DFT results

exchange reaction HfH2Cl2(g) + BH3(g) → HfH3Cl(g) + BH2Cl(g); ωB97X-D3(BJ); length of the new hafnium–hydrogen bond in the first reaction product 1.85 Å; Mayer bond order of the first product's new hafnium–hydrogen bond 0.97; Hirshfeld charge of Hf in the first product 0.72 e